First-principles data

Ca₃O₂(SO₄) (Cmc2₁) / HSE06 / calculated least direct gap 4.38 eV / calculated band gap with spin-orbit coupling 4.38 eV
PbVF5 (I4/m) / HSE06 / calculated least direct gap 2.87 eV / calculated band gap with spin-orbit coupling 2.83 eV
C12H11Cl2N3Zn (P-1) / HSE06 / calculated least direct gap 2.07 eV / calculated band gap with spin-orbit coupling 2.01 eV
Zr₂(PO₄)₂(SO₄) (Pc) / HSE06 / calculated least direct gap 6.26 eV / calculated band gap with spin-orbit coupling 6.22 eV
C₈H₇F₃O₆PbS (P-1) / r2SCAN+rVV10 / calculated least direct gap 2.69 eV / calculated band gap with spin-orbit coupling 2.63 eV
Na₃TcCl₇ (Cm) / r2SCAN+rVV10 / calculated least direct gap 2.14 eV
PrC₆N₉ (Cmcm) / HSE06 (remark: 4f levels left out) / calculated least direct gap 4.87 eV
Tl₃Sc₂SbS₆ (C2/m) / HSE06 / calculated least direct gap 1.57 eV / calculated band gap with spin-orbit coupling 1.03 eV / calculated least direct gap with spin-orbit coupling 1.44 eV